Simulation summary

crystal & case & method & remark & result \\
\hline
β-Si3N4(0001) with 6.0 NH2 and 6.0 NH per nm² & N atom (in BCl2H5HfN3; bonded to H, B and Hf; donating an H bond to N) of the adsorbed product of the step Hf-N-H* + BCl3 → Hf-N-BCl2* + HCl (earlier: HfCl4 binds at N-H and loses Cl as HCl, then NH3 replaces the grafted group's Cl with NH2, releasing HCl (three times)), coverage 0.67 per nm² & HSE06 ΔSCF on r2SCAN+rVV10 geometries & not checked against measurements; the product may have lower forms & N 1s XPS peak shift in binding energy, referenced to N with 3 bonded H neighbours in NH3 vapour -5.50 eV \\
hydroxylated m-HfO2(-111) with 2.3 terminal OH, 2.3 bridging OH and 2.3 adsorbed H2O per nm² & band of the free O-H stretch of hydrogen-bonded OH2 bonded to Hf (3 modes per cell), computational cell 1.3 nm² in area & rev-vdW-DF2 & - & mean length of the bonds involved in the stretch 0.979 Å \\
H interstitial in amorphous In-Ga-O (In:Ga = 1:1) & E_F at CBM, ½H2 as reference state, 180-atom structure no. 5 & HSE06 (relaxed in HSE06) & a learned potential made the glass; the activation energy is too high, to judge by measurements & E_f + E_m (lowest formation energy, long-range migration barrier), q = +1 0.37 eV \\
a-Al2O3/ZnO(11-20) heterostructure & Al atom (bonded to 4 O at 1.77 to 1.81 Å; 5.6 Å into the amorphous Al2O3 from the interface) in a stack & r2SCAN ΔSCF on HSE06 geometries & atoms' shifts narrowly missed their lab check; one small model of the interface; the frozen core made Al's shifts 12% off in test molecules & Al 2p chemical shift from the average binding energy in the bulk-like region of the amorphous Al2O3 0.35 eV \\